Computed values

Within PET-MAD-S 1.6 (machine-learned potential), ThCu2Ge2 (space group I4/mmm) (remark: without LO-TO splitting) is found to have a maximum zone-center phonon frequency (no LO-TO splitting) of 233 cm-1.

Ca2PdCd (space group Amm2) was studied in DFT (PBE) (remark: without LO-TO splitting), where its maximum zone-center phonon frequency (no LO-TO splitting) equals 187 cm-1.

Within MACE-MPA-0 (machine-learned potential), IrCoGe₂ (space group P2₁) (remark: without LO-TO splitting) is found to have a maximum zone-center phonon frequency (no LO-TO splitting) of 276 cm-1.

SrZrO2 (space group R3m) was studied in DFT (PBEsol) (remark: without LO-TO splitting), where its maximum zone-center phonon frequency (no LO-TO splitting) equals 531 cm-1.

Within DFT (PBE), CuInSSe (space group Cc) (remark: without LO-TO splitting) is found to have a maximum zone-center phonon frequency (no LO-TO splitting) of 286 cm-1.

Within MACE-MPA-0 (machine-learned potential), IrPtSi₂ (space group P2₁/m) (remark: without LO-TO splitting) is found to have a maximum zone-center phonon frequency (no LO-TO splitting) of 409 cm-1.

Y2Sc3AlN6 (space group C2/m) was studied in DFT (PBE) (remark: without LO-TO splitting), where its maximum zone-center phonon frequency (no LO-TO splitting) equals 614 cm-1.

TiVSi4 (space group F222) was studied in PET-OMAD-S (machine-learned potential) (remark: without LO-TO splitting), where its maximum zone-center phonon frequency (no LO-TO splitting) equals 458 cm-1.

CuInTe₂ (space group C2/m) was studied in DFT (PBE) (remark: without LO-TO splitting), where its maximum zone-center phonon frequency (no LO-TO splitting) equals 127 cm-1.

ScInN2 (space group R-3m) was studied in PET-OMat-S (machine-learned potential) (remark: without LO-TO splitting), where its maximum zone-center phonon frequency (no LO-TO splitting) equals 545 cm-1.

Within PET-MAD-S 1.6 (machine-learned potential), Ag₂CdSn (space group P2₁/m) (remark: without LO-TO splitting) is found to have a maximum zone-center phonon frequency (no LO-TO splitting) of 149 cm-1.

Within PET-OMat-S (machine-learned potential), Li₂AgP (space group P6₃/mmc) (remark: without LO-TO splitting) is found to have a maximum zone-center phonon frequency (no LO-TO splitting) of 454 cm-1.

Within PET-MAD-S 1.6 (machine-learned potential), WMoN2 (space group P3m1) (remark: without LO-TO splitting) is found to have a maximum zone-center phonon frequency (no LO-TO splitting) of 728 cm-1.

Within DFT (PBEsol), FePtGa₂ (space group P4/mmm) (remark: without LO-TO splitting) is found to have a maximum zone-center phonon frequency (no LO-TO splitting) of 260 cm-1.

Within MACE-MPA-0 (machine-learned potential), IrNiGeSi (space group Pmm2) (remark: without LO-TO splitting) is found to have a maximum zone-center phonon frequency (no LO-TO splitting) of 282 cm-1.

Zr2CSe (space group R-3m) was studied in PET-MAD-S 1.6 (machine-learned potential) (remark: without LO-TO splitting), where its maximum zone-center phonon frequency (no LO-TO splitting) equals 546 cm-1.

Mo₂AsP (space group Pmc2₁) was studied in PET-OMat-S (machine-learned potential) (remark: without LO-TO splitting), where its maximum zone-center phonon frequency (no LO-TO splitting) equals 374 cm-1.

Within DFT (PBE), Al₂PAs (space group R3m) (remark: without LO-TO splitting) is found to have a maximum zone-center phonon frequency (no LO-TO splitting) of 409 cm-1.

SnSi₂Ge₃ (space group Imm2) was studied in DFT (PBEsol) (remark: without LO-TO splitting), where its maximum zone-center phonon frequency (no LO-TO splitting) equals 400 cm-1.

SnPb₂Si₃Ge₆ (space group P31m) was studied in DFT (PBEsol) (remark: without LO-TO splitting), where its maximum zone-center phonon frequency (no LO-TO splitting) equals 338 cm-1.

TaMo₃N₄ (space group P3̄m1) was studied in DFT (PBEsol) (remark: without LO-TO splitting), where its maximum zone-center phonon frequency (no LO-TO splitting) equals 610 cm-1.

YVAl6 (space group I4mm) was studied in PET-OMat-S (machine-learned potential) (remark: without LO-TO splitting), where its maximum zone-center phonon frequency (no LO-TO splitting) equals 331 cm-1.

WPtPd (space group Imm2) was studied in MACE-MPA-0 (machine-learned potential) (remark: without LO-TO splitting), where its maximum zone-center phonon frequency (no LO-TO splitting) equals 186 cm-1.

Within MACE-MPA-0 (machine-learned potential), WGeSi (space group I4mm) (remark: without LO-TO splitting) is found to have a maximum zone-center phonon frequency (no LO-TO splitting) of 302 cm-1.

Li₆AgZn (space group R3̄m) was studied in DFT (PBEsol) (remark: without LO-TO splitting), where its maximum zone-center phonon frequency (no LO-TO splitting) equals 370 cm-1.

Within PET-MAD-S 1.6 (machine-learned potential), Ta₂WMo₂ (space group C2/m) (remark: without LO-TO splitting) is found to have a maximum zone-center phonon frequency (no LO-TO splitting) of 200 cm-1.

IrPdGe₂ (space group Pmc2₁) was studied in PET-OMat-S (machine-learned potential) (remark: without LO-TO splitting), where its maximum zone-center phonon frequency (no LO-TO splitting) equals 246 cm-1.

InGa₂Al₂As₅ (space group R3m) was studied in DFT-LDA (remark: without LO-TO splitting), where its maximum zone-center phonon frequency (no LO-TO splitting) equals 371 cm-1.

Y₂Bi₂Se₃Te₃ (space group Cm) was studied in MACE-MPA-0+D3(BJ) (machine-learned potential) (remark: without LO-TO splitting), where its maximum zone-center phonon frequency (no LO-TO splitting) equals 202 cm-1.

Within PET-OMat-S (machine-learned potential), Zr₃CN (space group R3̄) (remark: without LO-TO splitting) is found to have a maximum zone-center phonon frequency (no LO-TO splitting) of 544 cm-1.

Within rev-vdW-DF2, Zn₃CdCl₈ (space group R3̄m) (remark: without LO-TO splitting) is found to have a maximum zone-center phonon frequency (no LO-TO splitting) of 258 cm-1.

InGaSeTe (space group P3m1) was studied in PET-MAD-S 1.6+D3(BJ) (machine-learned potential) (remark: without LO-TO splitting), where its maximum zone-center phonon frequency (no LO-TO splitting) equals 258 cm-1.